Simulation summary

transition-state theory on PBE0-D3(BJ) on r2SCAN+rVV10 geometries gives one HF molecule in methyl-terminated OSG (SiCOH) with Me/Si ≈ 0.67 (Si<sub>27</sub>C<sub>18</sub>O<sub>45</sub>H<sub>54</sub> cell) (remark: not checked against measurements; the glass is a bond-switching model; may hold only below about 10^3 Pa; uncertain by an order of magnitude or more; a real film may be far more permeable; in some cells what the saddle joins is unconfirmed, or a lower path may be missing, or the top is approximate, as no saddle converged, or the gas only turns or shifts at the saddle, or one of the path's saddles is unconfirmed, so the barrier may be too low) a log10 of the permeability in mol/(m s Pa) (dilute gas, 25 °C, median over 5 cells) of -11.4.

transition-state theory on r2SCAN+rVV10 predicts that one NO molecule in SiOCN (amorphous, 11 at% H, model formula Si<sub>40</sub>O<sub>40</sub>N<sub>18</sub>C<sub>10</sub>H<sub>14</sub>) (at one cell's bottleneck, in a ring of 7 Si, 2 N and 5 O atoms, centred 1.8 Å from the nearest atom of the undisturbed glass, closest contact N to O 2.40 Å) (remark: not checked against measurements; the glass is a bond-switching model; the search can miss sites where the gas takes an electron or reacts; uncertain by an order of magnitude or more; a real film may be far more permeable) has a log10 of the permeability in mol/(m s Pa) (that cell's, dilute gas, 200 °C) of -33.2 and a log10 of the permeability in mol/(m s Pa) (that cell's, dilute gas, 400 °C) of -27.9.